First-principles data

Q: What does HSE give for K2PdAs2 in Cmcm?
A: The calculated minimum direct band gap is 1.60 eV and the calculated Eg (with SOC) is 1.53 eV.

Q: What does HSE give for hexagonal Zn3ScN3 in P6_3/mmc, No. 194?
A: The calculated minimum direct band gap is 1.90 eV.